First-principles data

We ran rev-vdW-DF2 on AlI$_{4}$ on Al/Cu-terminated η2-CuAl(001) (axis setting b < c < a) (remark: some starts fell apart, so it may be short-lived) and found that its minimum adsorbate–surface Al–Cu distance is 2.35 Å, its minimum adsorbate–surface I–Al distance is 2.71 Å and its r$_{max}$(Al–I), adsorbate-internal bonds is 2.94 Å.
We ran rev-vdW-DF2 on AlH(N(CH3)2)2 adsorbed on Al/Cu-terminated θ-CuAl2(101) and found that its minimum adsorbate–surface Al–Cu distance is 2.42 Å, its minimum Al(ads)-Al(surf) bond distance is 2.85 Å, its minimum adsorbate–surface N–Al distance is 1.98 Å, its r$_{max}$(Al–N), adsorbate-internal bonds is 2.01 Å, its r$_{max}$(C–N), adsorbate-internal bonds is 1.49 Å and its d_Al–H of the adsorbed species is 1.60 Å.